Formula & Symmetry & Functional & Result \\
\hline
Ba$_3$Ta$_4$O$_{12}$ & Im$\bar{3}$m & r2SCAN meta-GGA & work of adhesion to Cu(001) by r2SCAN 1.24 J/m²; wetting ratio with Cu(001) by r2SCAN 0.35 \\
C54-TiSi$_2$ & - & r2SCAN meta-GGA & work of adhesion to Cu(001) by r2SCAN 2.78 J/m²; energy of the interface with Cu(001) by r2SCAN 0.79 J/m²; wetting ratio with Cu(001) by r2SCAN 0.796 \\